SevenNet-l3i5 (machine-learned potential) run on YScCO (P63mc) finished: C44 = 51.30 GPa, Hill-averaged Poisson ratio = 0.291, v_L (polycrystal) = 6.743 km/s, transverse wave speed c_T in a polycrystalline solid = 3.662 km/s, Debye temperature derived from elastic moduli = 489.7 K